At the r²SCAN level, orthorhombic Cu2CdMgO4 (Cmmm) (remark: doubtful: the cell and its end members may not have kept one structure) shows a ΔE_mix vs. Cmmm MgCd3O4 and Cmmm MgCu3O4 of 57.30 meV/atom.